Ba<sub>3</sub>(PO<sub>4</sub>)<sub>2</sub> (tribasic barium phosphate) (R-3m) was studied in r2SCAN, where its ν of the strongest IR band equals 987 cm⁻¹, its intensity of the strongest infrared line equals 3588 km/mol, its total infrared absorption intensity equals 8253 km/mol and its wavenumber of the highest-lying longitudinal polar phonon equals 1113 cm⁻¹. KAs<sub>4</sub>O<sub>6</sub>Br (P6/mmm) was studied in r2SCAN+rVV10, where its root-mean-square displacement of K along one axis at 298 K equals 0.171 Å, its root-mean-square displacement of As along one axis at 298 K equals 0.107 Å, its root-mean-square displacement of O along one axis at 298 K equals 0.130 Å and its root-mean-square displacement of Br along one axis at 298 K equals 0.164 Å. Within r2SCAN+rVV10, orthorhombic Ag2AlScSe4 (Pmn2_1, No. 31) is found to have a phonon free energy at 50 K of 27 meV atom⁻¹, a phonon free energy at 100 K of 20 meV atom⁻¹, a phonon free energy at 200 K of -6 meV atom⁻¹, a phonon free energy at 298 K of -43 meV atom⁻¹, a phonon free energy at 600 K of -199 meV atom⁻¹ and a phonon free energy at 1000 K of -465 meV atom⁻¹. SrBi<sub>3</sub>CuS<sub>6</sub> (Pmc2<sub>1</sub>) was studied in r2SCAN, where its piezoelectric stress coefficient e<sub>33</sub> maximized over crystal orientation equals 1.02 C/m², its effective d<sub>33</sub> along the optimum direction equals 31.7 pC/N, its largest shear piezoelectric strain coefficient equals 78.7 pC/N, its absolute value of the hydrostatic piezoelectric charge coefficient equals 2.6 pC/N, its maximum longitudinal piezoelectric voltage coefficient equals 43.8 mV m/N and its largest electromechanical coupling k_t² equals 2.1 %.